We ran DFT (r2SCAN) on bismuth replacing selenium in a sheet of NbWS3Se (1/6 substitution) (remark: doubtful) and found that its E_vac − EF is 5.91 eV. When a (001)-oriented surface of Pd3Ag8 (C2/m) (9.8 Å thin film) is calculated with DFT (r2SCAN), the specific surface energy is 1.36 J/m^2. We ran r2SCAN+D3(BJ) on an ultrathin sheet of AsSe2 (C2/m) (3L) and found that its CBM depth below vacuum is 4.30 eV. When a (110)-oriented surface of V3Mo (Cmcm) (9.8 Å thin film) is calculated with HSEsol (remark: doubtful: it includes the strain energy of another functional's geometry), the specific surface energy is 3.19 J/m^2.